Computed values

According to r2SCAN+D4, As2Se2Te [P1] has a ρ of 5.00 g cm⁻³.